Simulation summary

r2SCAN+rVV10 gives the reaction O-H* + AlMe3 → O-AlMe2* + CH4 (first ligand exchange) on dried amorphous SiO2, with strained, exposed Si and 1.4 free OH per nm² (1.45 nm² surface cell) (remark: not checked against measurements; one patch of a glass that a learned potential made) an adsorption energy prior to reaction, negative for binding of -1.04 eV, a reaction energy from separated reactants to separated products of -2.33 eV, an energy change from separated reactants to products still adsorbed on the surface of -2.43 eV and a product desorption energy of 0.10 eV.